amorphous In-Ga-O with In:Ga = 3:1, H atom (neighbours In at 1.97 Å (which has 5 O), In at 2.12 Å (5 O), In at 2.38 Å (5 O); nearest O at 2.60 and 2.62 Å) at an O vacancy holding one H (charge +1; as H on metal; the missing O was bonded to 4 In; nearest metals In at 2.2 Å, In at 2.3 Å, In at 2.3 Å, In at 2.4 Å and In at 3.6 Å) by r2SCAN meta-GGA (remark: such values missed their lab check, which had only other elements; a learned potential made the glass) -> NQCC C_Q for ²H -0.023 MHz, asymmetry parameter η of the electric field gradient tensor 0.60